gas-phase reaction ScCp2(CF3) → ScCp2 + CF3
functional: a collision-limit estimate on r2SCAN-D4//PBE0-D3(BJ)
remark: not checked against measurements
log10 of an upper bound on the high-pressure rate constant in s⁻¹ (200 °C): -15.1
log10 of an upper bound on the high-pressure rate constant in s⁻¹ (300 °C): -9.2
log10 of an upper bound on the high-pressure rate constant in s⁻¹ (400 °C): -5.1

gas-phase reaction GaF → Ga + F
functional: a collision-limit estimate on CCSD(T)//PBE0-D3(BJ)
remark: not checked against measurements
log10 of an upper bound on the high-pressure rate constant in s⁻¹ (200 °C): -48.3
log10 of an upper bound on the high-pressure rate constant in s⁻¹ (300 °C): -37.2
log10 of an upper bound on the high-pressure rate constant in s⁻¹ (400 °C): -29.4

gas-phase reaction GaF2Cl → GaF2 + Cl
functional: a collision-limit estimate on PBE0-D3(BJ)
remark: not checked against measurements
log10 of an upper bound on the high-pressure rate constant in s⁻¹ (200 °C): -26.9
log10 of an upper bound on the high-pressure rate constant in s⁻¹ (300 °C): -19.3
log10 of an upper bound on the high-pressure rate constant in s⁻¹ (400 °C): -14.0

gas-phase reaction ZrCl2(NH2)2 → ZrCl(NH2)2 + Cl
functional: a collision-limit estimate on PBE0-D3(BJ)
remark: not checked against measurements
log10 of an upper bound on the high-pressure rate constant in s⁻¹ (200 °C): -37.4
log10 of an upper bound on the high-pressure rate constant in s⁻¹ (300 °C): -28.0
log10 of an upper bound on the high-pressure rate constant in s⁻¹ (400 °C): -21.4

gas-phase reaction ZrBr(NMe2)3 → ZrBr(NMe2)2 + NMe2
functional: a collision-limit estimate on ωB97M(2)//PBE0-D3(BJ)
remark: not checked against measurements
log10 of an upper bound on the high-pressure rate constant in s⁻¹ (200 °C): -22.2
log10 of an upper bound on the high-pressure rate constant in s⁻¹ (300 °C): -14.8
log10 of an upper bound on the high-pressure rate constant in s⁻¹ (400 °C): -9.6

gas-phase reaction [Mg(CF3)2]2 → 2 Mg(CF3)2
functional: a collision-limit estimate on CCSD(T)//PBE0-D3(BJ)
remark: not checked against measurements; a species has a lower, rearranged form
log10 of an upper bound on the high-pressure rate constant in s⁻¹ (200 °C): -3.7
log10 of an upper bound on the high-pressure rate constant in s⁻¹ (300 °C): 0.2
log10 of an upper bound on the high-pressure rate constant in s⁻¹ (400 °C): 2.9

gas-phase reaction GeF4 → GeF3 + F
functional: a collision-limit estimate on ωB97M-V//PBE0-D3(BJ)
remark: not checked against measurements
log10 of an upper bound on the high-pressure rate constant in s⁻¹ (200 °C): -37.9
log10 of an upper bound on the high-pressure rate constant in s⁻¹ (300 °C): -28.2
log10 of an upper bound on the high-pressure rate constant in s⁻¹ (400 °C): -21.3

gas-phase reaction VEtCl3 → VCl3 + Et
functional: a collision-limit estimate on PBE0-D3(BJ)
remark: not checked against measurements
log10 of an upper bound on the high-pressure rate constant in s⁻¹ (200 °C): 1.8
log10 of an upper bound on the high-pressure rate constant in s⁻¹ (300 °C): 4.8
log10 of an upper bound on the high-pressure rate constant in s⁻¹ (400 °C): 6.9

gas-phase reaction BCl(NH2)2 → B(NH2)2 + Cl
functional: a collision-limit estimate on PBE0-D3(BJ)
remark: not checked against measurements
log10 of an upper bound on the high-pressure rate constant in s⁻¹ (200 °C): -39.0
log10 of an upper bound on the high-pressure rate constant in s⁻¹ (300 °C): -29.3
log10 of an upper bound on the high-pressure rate constant in s⁻¹ (400 °C): -22.4

the gas-phase reaction Y(tBu)3 → Y(tBu)2 + tBu
functional: a collision-limit estimate on r2SCAN-D4//PBE0-D3(BJ)
remark: not checked against measurements
log10 of an upper bound on the high-pressure rate constant in s⁻¹ (200 °C): -2.9
log10 of an upper bound on the high-pressure rate constant in s⁻¹ (300 °C): 1.1
log10 of an upper bound on the high-pressure rate constant in s⁻¹ (400 °C): 4.0

gas-phase reaction MoO2I2 → MoO2I + I
functional: a collision-limit estimate on PBE0-D3(BJ)
remark: not checked against measurements
log10 of an upper bound on the high-pressure rate constant in s⁻¹ (200 °C): -13.7
log10 of an upper bound on the high-pressure rate constant in s⁻¹ (300 °C): -8.3
log10 of an upper bound on the high-pressure rate constant in s⁻¹ (400 °C): -4.6

gas-phase reaction SiCl4 → SiCl3 + Cl
functional: a collision-limit estimate on PBE0-D3(BJ)
remark: not checked against measurements
log10 of an upper bound on the high-pressure rate constant in s⁻¹ (200 °C): -31.1
log10 of an upper bound on the high-pressure rate constant in s⁻¹ (300 °C): -22.6
log10 of an upper bound on the high-pressure rate constant in s⁻¹ (400 °C): -16.6